Calculations on CrAlBiO6 in P4_2nm, #102 with r2SCAN meta-GGA yield an average spin moment ms per Cr site including the moments it induces of 2 Bohr magnetons. Calculations on Al2ZnTa in I4/mmm, #139 with r2SCAN meta-GGA (remark: metallic, and in good metals electrons carry most of the heat) yield a κel at room temperature from the Wiedemann–Franz relation of 44 W m-1 K-1, a bulk modulus divided by modulus of rigidity of 1.49, a longitudinal acoustic velocity of 5.82 km/s, a transverse speed of sound of 3.46 km/s, a mean sound velocity vm of 3.84 km/s, a characteristic Debye temperature Θ of 457 K and a lower limit of lattice thermal conductivity of 1.1 W m-1 K-1. Calculations on Zn9Ni2Ca in I4_1/amd, #141 with r2SCAN meta-GGA yield an unscreened Drude plasma frequency ħω_p of 3.81 eV, a lowest principal unscreened plasma frequency of 3.64 eV, a lowest volume plasmon energy Ep of 12.18 eV, a plasmonic quality factor −ε1/ε2 at 633 nm of 0.46, a percentage of solar radiation absorbed by an opaque slab of 30 % and a visible light transmittance of a 10 nm film of 21 %. With r2SCAN+rVV10, we obtain for Fe2Ra4S4I5 in I4/m, #87 (remark: One compound that might be among its lowest competing phases, Ra6Fe25S27 (structure by analogy, space group Pm-3m, with 58 atoms in its primitive cell), went uncalculated, so the energy above the hull may be too low) a distance to the convex hull of 0.0 meV atom⁻¹.